Calculations on the initial uptake of tricarbonyl(trimethylenemethane)ruthenium after the inhibitor acetic acid (100 Pa; a full layer wherever it stays) on amorphous Si3N4 film surface (4.3 NH2/nm² and 4.3 NH/nm²) against amorphous SiO2 film surface (4.1 OH/nm²) (precursor at 10 Pa) with transition-state theory on rev-vdW-DF2//r2SCAN+rVV10 (no better than guessing on published processes) (remark: this method missed its lab check on sticking probabilities; first steps on ideal surfaces, not a film's selectivity; one patch of a glass that a learned potential made; the limits are for a further step that takes 1 s or no time; the reference surface relaxed to a lower form; the slab has a lower form; this approach missed its lab check on selectivity; uptake on Si3N4 is rough; uptake on SiO2 may be too high) yield a lower bound on log₁₀(r_Si3N4/r_SiO2) at 150 °C of -0.9 and an upper limit of the common logarithm of the ratio of the uptake rate on Si3N4 to that on SiO2 at 150 °C of 0.4. With r2SCAN + harmonic transition-state theory, we obtain for threefold-coordinated Si atom bonded to two N and one O, close to the Si4O5N2/Si(001) interface (1.9 Å into the amorphous Si4O5N2 from interface 1, total charge 0, reaction: Si• + HF → Si-F + H) (remark: one path at one site in one model; the bonds that change differ from those named; the released atom ends up bonded, not free; may include a change elsewhere in the stack; only H's modes are counted; no tunnelling; not checked against measurements) a k_f,H/k_f,D at 125 °C of 4.6 and a k_f,H/k_f,D at 400 °C of 2.6. With HSE, we obtain for Ti on Si's site in beta-Si3N4 (P63/m) (in its lowest form at each charge) (remark: not checked against measurements) a transition level ε(1-/2-) measured from the VBM of 5.40 eV, a pressure coefficient of ε(-1/-2) − E_V of 12 meV/GPa and a linear pressure coefficient of E_CBM − ε(-1/-2) of 2 meV/GPa. Calculations on an isolated Ru adatom on W(110) with 25% Si in the top layer with transition-state theory on RPBE with r2SCAN+rVV10's prefactor (remark: not checked against measurements; the added element's arrangement is assumed) yield a single-path hopping rate in the most favourable direction at 25 °C of 2e-05 s⁻¹, a single-path hopping rate in the most favourable direction at 100 °C of 0.058 s⁻¹, a single-path hopping rate in the most favourable direction at 250 °C of 500 s⁻¹ and a single-path hopping rate in the most favourable direction at 400 °C of 77000 s⁻¹. Calculations on scission of surface-bound MoO(OH)F2 into surface-bound MoOF2 and OH on Mo(110) with RPBE//rev-vdW-DF2 (remark: the saddle has no imaginary mode on a rigid slab) yield a barrier height from the adsorbed reactant to the transition state of 0.53 eV. Calculations on Mo(CO)6 adsorbed on a full inhibitor layer of (dimethylamino)dimethyl(octyl)silane (bound by SiMe2(nOct)(NMe2) + H* → SiC10H23* + C2H7N; 2.7 per nm²), less one molecule per cell, on OH-terminated amorphous Al2O3 (7.2 OH nm⁻²) (1.11 nm² cell) with r2SCAN+rVV10 (remark: not checked against measurements; one patch of a glass that a learned potential made; the slab has a lower form) yield an E_ads of the molecule (negative = bound) of -0.57 eV. Calculations on (cyclopentadienyl)tris(dimethylamido)hafnium adsorbed on a full inhibitor layer of benzenethiol (bound by PhSH + OH* → C6H5S* + H2O; 4.2 per nm²) on OH-terminated amorphous HfO2 (6.7 OH nm⁻²) (1.19 nm² cell) with transition-state theory on ωB97M-V//r2SCAN+rVV10 (remark: not checked against measurements; one patch of a glass that a learned potential made; with estimated vibrations) yield an Arrhenius desorption activation energy of the intact molecule at 250 °C of 0.84 eV, a lg(k_des/s⁻¹), molecular desorption, T = 150 °C of 9.1, a lg(k_des/s⁻¹), molecular desorption, T = 250 °C of 11.0 and a lg(k_des/s⁻¹), molecular desorption, T = 350 °C of 12.3. With LC-ωPBE-D3(BJ)/SMD//B3LYP-D4, we obtain for the aqueous cleavage of the Si-O bond of SiF3-OAs(OH)2 (a cluster model of arsenic-doped oxide) by F⁻ (3 further explicit waters, etchant at 1 mol/L, associative path) (remark: this method missed its lab check) a Gibbs free energy of the reactant complex relative to the separated reactants at 25 °C of 22.4 kJ mol⁻¹, a Gibbs free energy of the first transition state (Si-F bond formation) relative to the separated reactants at 25 °C of 27.2 kJ mol⁻¹, a ΔG for forming the first intermediate, an adduct, from the separate reactants at 25 °C of -25.8 kJ mol⁻¹, a Gibbs free energy change ΔG on going from the separated reactants to the second TS (Si–O bond formation) at 25 °C of 1.8 kJ mol⁻¹, a G_rel of intermediate 2 (adduct, 25 °C, reference: reactants at infinite separation) of -16.7 kJ mol⁻¹ and a free energy of the third transition state (3 hydrogen transfers) relative to the isolated reactants at 25 °C of 7.9 kJ mol⁻¹. Calculations on Ru interstitial in a-Si4O5N2 (charge +2, Fermi level at mid-gap, mean over cells' lowest sites) with PBEsol on r2SCAN geometries (remark: not checked against measurements; a learned potential made the glass; this method may prefer other sites) yield a dissolution energy relative to bulk Ru of 6.06 eV and an E_sol (ref. free Ru atom) of -1.71 eV. With r2SCAN molecular dynamics, we obtain for one impact of a neutral 25 eV Ar atom on amorphous SiO2 with 1.4 free OH per nm² (incident along the normal, on a line that passes 1.52 Å from O 3.6 Å below the top and 1.12 Å from O 6.3 Å below the top, slab at 0 K) (remark: the total energy wasn't well conserved; one trajectory, not a mean; a learned potential made the glass) a kinetic energy of all atoms neither sputtered nor reflected at the end of the run (577 fs) of 2.73 eV, a final potential energy gain after 577 fs of 2.26 eV and a cumulative energy removed by heat-bath damping at the end of the run (t = 577 fs) of 19.52 eV. With collision-limit rate theory on ωB97M-V//ωB97X-D3(BJ), we obtain for the gas-phase reaction between ScCl3 and SiF2 yielding the insertion product Sc(SiClF2)Cl2 (remark: this method missed its lab check on rates; no saddle was found, and the real rate may be far lower; one step's saddle wasn't found in DFT; may be far slower at low pressure; the bond is only partly broken in the product) a log10 of an upper bound on the high-pressure-limit rate coefficient in cm³ molecule⁻¹ s⁻¹ at 100 °C of -9.5, a log10 of an upper bound on the high-pressure-limit rate coefficient in cm³ molecule⁻¹ s⁻¹ at 200 °C of -9.4, a log10 of an upper bound on the high-pressure-limit rate coefficient in cm³ molecule⁻¹ s⁻¹ at 300 °C of -9.4 and a log10 of an upper bound on the high-pressure-limit rate coefficient in cm³ molecule⁻¹ s⁻¹ at 400 °C of -9.6. With HSE, we obtain for Sc on Ge's site in zinc-blende GeSi (F-43m) a shortest Sc–Si bond length, q = 0 of 2.57 Å, an off-centre displacement of the Sc atom at charge 0 of 0.62 Å, a shortest Sc–Si bond length, q = -1 of 2.67 Å and an off-centre displacement of the Sc atom at charge -1 of 1.01 Å. Calculations on Cl at the coincidence interface of Ir(111) with Si-terminated 3C-SiC(111) (one solute atom per 0.77 nm², matched at 4:3 surface cells, rotated by 30°, SiC strained by 1.9% and 1.9%) with RPBE (remark: not checked against measurements; an idealized interface, with no sites tried inside the SiC) yield an E_seg at the most favorable segregation site, relative to a substitutional site in bulk Ir (negative if bound) of -1.84 eV. With rev-vdW-DF2, we obtain for CH2CCHC on the Al/Ir-terminated (110) surface of IrAl (remark: this method missed its lab check) a formation energy w.r.t. CH4(g) + H2(g) of 5.11 eV. With transition-state theory on r2SCAN+rVV10, we obtain for the reaction Si-O + H2 → Si-H + H-O of one molecule with one Si-O bond in amorphous HfSiO4 network (at one 1.65 Å bond picked as typical, with the attacked Si bonded to 4 O, and the leaving O to 1 Si and 2 Hf at angles of 95° and 127° to the bond) (remark: not checked against measurements; a learned potential made the glass; other bonds change too; the search is unsure in glasses with a metal; a higher saddle may lie on the way; no tunnelling or back reaction) a common logarithm of the rate constant in s⁻¹ at T = 400 °C, given a molecule neighboring the bond of -8.9, a log10 of the reaction rate per bond in s⁻¹ at 400 °C, in equilibrium with the gas at 1 bar of -13.4, a common logarithm of the rate constant in s⁻¹ at T = 900 °C, given a molecule neighboring the bond of -0.5 and a log10 of the reaction rate per bond in s⁻¹ at 900 °C, in equilibrium with the gas at 1 bar of -4.9. With GGA-PBEsol, we obtain for perovskite-type SrTiO3 in which lanthanum replaces 1 of the strontium atoms and aluminum replaces 1 of the titanium atoms in 4 formula units (lowest arrangement found, (001) film clamped to the lattice of LaNiO3, space group P2, pseudocubic axes a ≤ b) (remark: not checked against measurements; for one orientation of the dopants; omits the quantum motion that keeps real SrTiO3 non-polar; includes local shifts around the defects) a mean Ti polar displacement ⟨u_a⟩ of 0.000 Å, a mean Ti polar displacement along the b axis of 0.000 Å, a mean polar displacement Δ_Ti along c of 0.005 Å and a P_ionic from formal oxidation states of 0.5 μC/cm2. Calculations on an isolated pair of neutral Zr and Lu atoms (lowest electronic state found, spin-unrestricted) with scalar-relativistic r2SCAN yield an expectation value of the S² operator with the atoms 0.8 Å apart of 0.75, an expectation value of the S² operator with the atoms 0.9 Å apart of 3.76, an expectation value of the S² operator with the atoms 1 Å apart of 0.76, an expectation value of the S² operator with the atoms 1.1 Å apart of 0.76, an expectation value of the S² operator with the atoms 1.2 Å apart of 3.76 and an expectation value of the S² operator with the atoms 1.3 Å apart of 3.76. Calculations on the gas-phase dissociative electron attachment e⁻ + InF3(C2H4) → InF2(C2H4) + F⁻ with r2SCAN-D4//ωB97X-D3(BJ) (remark: not checked against measurements) yield a thermodynamic threshold (T = 0 K) of 1.31 eV. Calculations on an Al atom (bonded to H and 2 C) of gaseous hydridodimethylaluminium (AlHMe2) (isolated molecule) with RPBE ΔSCF on r2SCAN+rVV10 geometries (remark: its lab check passed, but lacked some of these elements; its calibration, in a metal, may not carry over) yield a binding energy E_b of the aluminum 2p3/2 level with respect to the vacuum level on a scale anchored to one measured peak of 79.75 eV. Calculations on atomic O on the Al/Sc-terminated Al3Sc(111) surface (1.1 O atoms/nm², most stable site) with RPBE on rescaled rev-vdW-DF2 geometries (remark: the same calculation in rev-vdW-DF2 missed its lab check on pure metals) yield a reaction energy for H2O(g) → O(ads) + H2(g) (negative if exothermic) of -1.81 eV. With PBEsol on r2SCAN+rVV10 geometries, we obtain for a shorted capacitor of polar (Pca21) Hf0.5Zr0.5O2 (001) between Mo(110) electrodes (8 cation planes thick, ordered alloy, bcc Mo strained to fit the film, abrupt single-domain model, polarization counted from cubic fluorite, with 1/2 O removed and 1/2 F added for each outermost cation at its top interface, at the bottom electrode) (remark: the same calculation in r2SCAN+rVV10 missed its lab check; includes any change in the interface's bonding) a change in the interfacial barrier E_C − E_F on ferroelectric switching (P away from minus toward the electrode) of 0.20 eV. Calculations on Ta(110) with 25% of its top-layer atoms replaced by Mg with GGA-PBEsol (remark: the added element's arrangement is assumed) yield a vacuum work function of 4.35 eV. With PBE0-D3(BJ), we obtain for the gas-phase reaction InMe3(NMe3) → InMe3 + NMe3 an In-N internuclear distance to the outgoing ligand in the undissociated reactant of 2.434 Å, a total Wiberg-Mayer bond order to the leaving ligand of 0.30, a relaxed stretching force constant of the bond being broken of 57 N/m, a net charge on the dissociating ligand in the undissociated reactant from Bader analysis of 0.09 e and an electronic dissociation energy to unrelaxed fragments of 93 kJ mol⁻¹. With PBEsol ΔSCF on r2SCAN geometries, we obtain for a nearest-neighbor S_O–V_O pair in wurtzite zinc oxide (charge +2, atom: Zn with 2 O at 1.87 Å and 1 S at 2.21 Å, 2.2 Å from the defect) (remark: such values missed their lab check, which had only other elements) a ΔBE(Zn 2p) vs. defect-free bulk of 1.71 eV. Calculations on an O atom (in CHO2; bonded to C, and to Al of the surface; one of 2 alike) of reacted HCOOH (split into CHO2 (on Al) and H (on N)) on bare, unpassivated (10-10) AlN (coverage 1.08 per nm²) with r2SCAN on r2SCAN+rVV10 geometries (remark: other products may be lower) yield an atoms-in-molecules (AIM) charge on O in the ground state of -1.33 e and a full span of initial-state O 1s XPS shifts within the set of like atoms (highest − lowest) of 0.06 eV. Calculations on an inhibitor layer of ethanol (bound by EtOH → C2H5O* + ½ H2) on pristine (100) surface of TiN (1.78 nm² cell, 0.6 molecules per nm²) with r2SCAN+rVV10 yield a fractional coverage based on van der Waals radii of 0.11, a diameter of the largest pinhole in the layer of 13.2 Å and a ⟨z_top⟩ of the adsorbed molecules relative to the surface of 4.0 Å. Calculations on the gas-phase reaction V(O)H3 → V(O)H2 + H with a collision-limit estimate on ωB97M-V//PBE0-D3(BJ) (remark: not checked against measurements) yield a log10(k∞,max/s⁻¹) at 200 °C of -5.0, a log10(k∞,max/s⁻¹) at 300 °C of -1.1 and a log10(k∞,max/s⁻¹) at 400 °C of 1.6. Calculations on Sn-doped monoclinic ZrO2 (P21/c) with 3.12% of cation sites doped and uncompensated O vacancies on 1.56% of O sites (stress-free, one quasi-random Zr31SnO63 cell) with r2SCAN+rVV10 yield a mean Born dynamical charge of Sn of 3.44 e, a mean Born dynamical charge of Zr of 5.32 e and a mean Born dynamical charge of O of -2.67 e. Calculations on an O atom (bonded to 2 Ga and 1 Zn; 3.11 Å from the defect) at interstitial H (charge +1; as a hydroxyl; nearest metals Ga at 2.3 Å, Zn at 2.3 Å, Ga at 2.4 Å, Ga at 2.6 Å and Zn at 2.8 Å) in Ga-Zn-O in the amorphous phase (Ga:Zn at. ratio 1:1) with HSE06 on r2SCAN geometries (remark: such values missed their lab check; a learned potential made the glass) yield a nuclear quadrupole coupling constant C_Q of ¹⁷O of 4.55 MHz. Calculations on the reaction Al(hfac)Cl2* → Al(hfac)Cl* + Cl* on Al-terminated θ-CuAl2(001) (hfac: hexafluoroacetylacetonate) with r2SCAN+rVV10//rev-vdW-DF2 (remark: this method puts whole depositions too far uphill) yield a reaction energy for separately adsorbed reactants and products of -0.15 eV. With r²SCAN, we obtain for a nearest-neighbor F_O–H_i pair in cubic scandium oxide (charge 0, atom: F with 4 Sc at 2.16 to 2.47 Å and 5 O at 2.68 to 2.76 Å, part of the defect) a QTAIM atomic charge of F in the ground state of -0.84 e. With r²SCAN, we obtain for an O atom (bonded to 1 Ga and 3 Zn; to 1 Ga and 2 Zn without the defect; 3.06 Å from the defect) at interstitial H (charge -1; as a hydroxyl; nearest metals Zn at 2.5 Å, Zn at 2.6 Å, Zn at 2.7 Å, Zn at 3.0 Å and Zn at 3.0 Å) in Ga-Zn-O in the amorphous phase (Ga:Zn at. ratio 1:5) (remark: such values missed their lab check; a learned potential made the glass; it may ionize in a larger cell; metals trap two of the electrons, and in HSE06 such forms are almost never as stable as charge +1) a nuclear quadrupole coupling constant C_Q of ¹⁷O of -2.64 MHz and an EFG tensor asymmetry of 0.26.